Computed values

compound & symmetry & case & method & remark & result \\
\hline
amorphous In-Ga-Zn oxide (In:Ga:Zn = 3:1:1) & - & O atom (bonded to 2 In and 1 Zn; 3.31 Å from the defect) at an O vacancy (charge 0; the missing O was bonded to 2 In and 1 Ga; nearest metals In at 1.4 Å, Ga at 1.8 Å, In at 2.9 Å, In at 3.3 Å and Zn at 3.5 Å) & LAK on r2SCAN geometries & such values missed their lab check; a learned potential made the glass; includes a lasting rearrangement of the glass & C_Q (e²qQ/h) of ¹⁷O 4.17 MHz \\
bare TiN(100) surface & - & N atom (in C3H10NSi; bonded to H and Si, and to Ti of the surface) of the adsorbed product of the step SiMe3(NHSiMe3) → SiMe3* + NHSiMe3*, surface coverage 0.86 nm⁻² & r2SCAN ΔSCF on r2SCAN+rVV10 geometries & not checked against measurements; the program warned about the relaxation's electronic state; the product may have lower forms; the hole is probably overscreened in this small cell & core-level N 1s binding-energy shift (relative to N bonded to H and 2 Si in gaseous SiMe3(NHSiMe3), after adding the adsorbate-free surface's work function) -3.12 eV; final-state (screening) part of the N 1s shift (relative to N bonded to H and 2 Si in gaseous SiMe3(NHSiMe3), after adding the adsorbate-free surface's work function) -2.41 eV \\
the gas-phase protolysis ZrCl3I + HI → ZrCl2I2 + HCl & - & - & r2SCAN-D4//ωB97X-D3(BJ) & the same calculation in ωB97M-V missed its lab check on transition metals' reaction enthalpies & heat of reaction ΔH at 298 K 14.8 kJ/mol \\
alpha-quartz silica & P3$_{2}$21 & Sn$_{Si}$–Li$_{i}$ complex, charge 0, spin 1/2, about C1 symmetry, nucleus: O with 2 Si at 1.61 Å, 3.24 Å from the atom with the most spin & HSE06 & - & p-orbital spin population in the atom's PAW sphere 0.014 electrons \\
Al$_{7}$BN$_{8}$ & Cm & Pt$_{Al}$, ordered alloy, 4-fold N-coordinated 4b site, mean host bond length 1.90 Å, optimal growth conditions for incorporation on this site, μ(Pt) = -0.25 eV and μ(Al) = -2.23 eV with respect to the elements & r2SCAN with HSE06 band edges & the host itself is unstable; the chemical potentials are unsure; not checked against measurements & defect formation energy ΔH$_{D}$,q (q = +2, E$_{F}$ = E$_{V}$) 1.60 eV; defect formation energy ΔH$_{D}$,q (q = +1, E$_{F}$ = E$_{V}$) 2.41 eV; defect formation energy ΔH$_{D}$,q (q = 0, E$_{F}$ = E$_{V}$) 4.58 eV; defect formation energy ΔH$_{D}$,q (q = -1, E$_{F}$ = E$_{V}$) 7.37 eV; defect formation energy ΔH$_{D}$,q (q = -2, E$_{F}$ = E$_{V}$) 10.66 eV; defect formation energy at mid-gap 4.58 eV \\
Si(100)-(2×1) passivated with one Cl per dimer atom (two per dimer) & - & etch step F(g) → F (on the site's own Si), with the surface's Si-Si (the named bond) parted (the first reaction of F• near the Si-Si back bond of (*Si)2SiCl2; once the site has reacted with 1 Cl2), 1.18 nm² supercell & r2SCAN+rVV10 & includes the strain of a crowded layer & zero-point correction to the adsorption energy before reaction 0.01 eV \\
cubic indium(III) oxide & - & N$_{O}$–V$_{O}$ complex, spin magnetic moments of 1 and 0 μB in charge states +2 and +1, respectively, metastable in charge state +1 & HSE06 & one charge is never the lowest (negative U) & (+/2+) CTL above the VBM 1.22 eV; (+/2+) CTL below the CBM 1.39 eV \\
gas-phase dissociative ionization e⁻ + BMe3(OMe2) → BMe2(OMe2)⁺ + CH3 + 2 e⁻ & - & - & B2GP-PLYP-D3(BJ)//ωB97X-D3(BJ) & not checked against measurements & 0 K thermochemical threshold energy 8.25 eV \\
O-containing Si_3≡Si dangling-bond site near the nitrided SiO$_{2}$/Si(001) interface & - & in the silicon, 1.4 Å away from interface 1 & HSE06 & one site in one model; the site was built around H, so may be tight; a lower structure may be missing; the passivant also bonds to other atoms; not checked against measurements & E$_{b}$(O) at constant q = -1 (vs. free O atom, E$_{b}$ > 0 means bound) 5.96 eV; binding energy referenced to a single O atom in vacuum (n-type limit with E$_{F}$ at the Si CBM, positive for exothermic binding) 5.96 eV \\
wurtzite AlN & P63mc & Mg on Al's site next to a vacancy of Al, charge 0, spin 1, about Cs symmetry, nucleus: Al with 4 N at 1.83 to 1.89 Å, 1.89 Å from the atom with the most spin, mean of 2 alike & DD-PBE0 on HSE06 geometries & the ground state is unsure; may be spin-contaminated & ²⁷Al nuclear quadrupole coupling constant (NQCC) 4.75 MHz; Voronoi spin population of the atom 0.001 electrons \\
H interstitial in amorphous In-Ga-Mg-O (In:Ga:Mg = 1:1:1) & - & S4 (154-atom structural model) & r2SCAN + transition-state theory & a learned potential made the glass; the activation energy is too high, to judge by measurements on In-Ga-Zn oxides & activation energy of diffusion for the defect in the +1 charge state, 100–400 °C 1.41 eV; Arrhenius pre-exponential of the diffusivity as log10(D$_{0}$ in cm²/s), q = +1, T = 100–400 °C -0.6 \\
amorphous Ga-Zn oxide (Ga:Zn = 5:1) & - & Ga atom (bonded to 5 O; 3.85 Å from the defect) at an O vacancy (charge 0; the missing O was bonded to 3 Ga; nearest metals Ga at 1.5 Å, Ga at 1.7 Å, Ga at 2.9 Å, Ga at 3.0 Å and Zn at 3.5 Å) & r2SCAN & such values missed their lab check; a learned potential made the glass & ⁷¹Ga quadrupolar coupling constant C_Q 12.6 MHz; quadrupole asymmetry parameter η 0.80 \\
near-interface oxygen vacancy in a-ZrO$_{2}$/a-SiO$_{2}$ & - & within a-ZrO$_{2}$, 3.0 Å beyond interface 2, first shell of 4 Zr & HSE06 & one site in one model & net spin magnetic moment in charge state 0 0.00 μB; R$_{min}$(Zr-Zr) across the vacancy (charge 0) 3.15 Å \\
bare Ge(100) p(2×2) surface with tilted dimers & - & N atom (bonded to H and 2 C, and to Ge of the surface) of intact adsorbed HNMe2, surface coverage 0.78 nm⁻² & r2SCAN ΔSCF on r2SCAN+rVV10 geometries & not checked against measurements & N 1s binding energy shift referenced to N bonded to H and 2 C in gaseous HNMe2 0.82 eV; initial-state part of the N 1s shift (relative to N bonded to H and 2 C in gaseous HNMe2) 3.53 eV; final-state (screening) part of the N 1s shift (relative to N bonded to H and 2 C in gaseous HNMe2) -2.71 eV \\
Ga7AlAs8 & F-43m & Ba on Al's site, an ordered alloy & DD-RSH-CAM & this method missed its lab check on levels & FWHM at 300 K of the luminescence from electron capture by a centre of charge 0 0.34 eV \\
tantalum hemicarbide & P-3m1 & migration of the F interstitial, fast-diffusion direction, parallel to the (001) plane & RPBE + harmonic transition-state theory on rescaled r2SCAN geometries and vibrations & not checked against measurements; one saddle of the network is mostly a move of host atoms, with an assumed prefactor & log₁₀ D (D in m²/s) at 100 °C -27.7; log₁₀ D (D in m²/s) at 400 °C -18.1; log₁₀ D (D in m²/s) at 800 °C -13.7; diffusion E$_{a}$ (local Arrhenius slope, 400 °C) 1.60 eV; base-10 logarithm of the Arrhenius prefactor for diffusion in m²/s at 400 °C -6.2 \\